## R-phase FeBiO3
PBE+U results
density: 8.02 g/cm3
expt.: density = 8.39 g/cm³ (polycrystal, X-ray)

## LuIr2 [Fd-3m]
r2SCAN meta-GGA results
net spin moment: 0.00 μB/atom

## orthorhombic TaK3O2F4 [#44]
r²SCAN+rVV10 results
net spin moment: 0.00 μB/atom

## CsZn2(BO3)F2 [R32]
r2SCAN meta-GGA results
cell volume per atom: 17.5 Å3/atom